DFT results

formula & space group & functional & resistivity times mean free path, ρλ (in the basal plane) [10⁻¹⁶ Ω m²] & resistivity times mean free path, ρλ (along c) [10⁻¹⁶ Ω m²] \\
\hline
Fe$_2$CoNi & I4/mmm, tetragonal & DFT (PBEsol) & 5.614 & 9.097 \\
Al$_3$Cu & I4/mmm, tetragonal & DFT (PBE) & 6.149 & 6.827 \\